Computed values

Cu substituting for Ir in Ir3In7 (space group Im-3m) (1 in 12) was studied in r2SCAN meta-GGA (remark: doubtful: the k-mesh, or the interpolation on it, may be too coarse), where its energy of substitution equals -0.02 eV.

Cu at the Cd position in AsCa2CdSb (space group No. 36) (1 out of 6) was studied in DFT-LDA (remark: doubtful: it includes the strain energy of another functional's geometry), where its energy of substitution equals 0.62 eV.

Within r2SCAN meta-GGA, Mg at the Ti position in Ga6Ti (space group No. 194) (1 out of 6) (remark: doubtful) is found to have an energy of substitution of 1.93 eV.

Zn at the Ga position (10-fold site) in FeGa3Sc (space group No. 221) (1 out of 18) was studied in DFT (PBEsol), where its energy of substitution equals 0.37 eV.